PBEsol gives the (100) surface of Hf₅NbN₆ (C2/m, monoclinic) (14.2 Å thick) a density of states within about 0.2 eV of the Fermi level of 0.476 states/eV per atom.
r2SCAN gives the (100) surface of epsilon-Ag₃Sn (Pmmn, orthorhombic) (4.8 Å thick) (remark: doubtful) a work function of 4.4 eV.